First-principles data

Compound; Theory; Remark; Energy required to form a W vacancy [eV]; Energy of formation of a W self-interstitial [eV]
W self-diffusion along the Σ5 (310)[001] symmetric tilt grain boundary in bcc W; DFT-r2SCAN; this method missed its lab check; 2.45; 3.26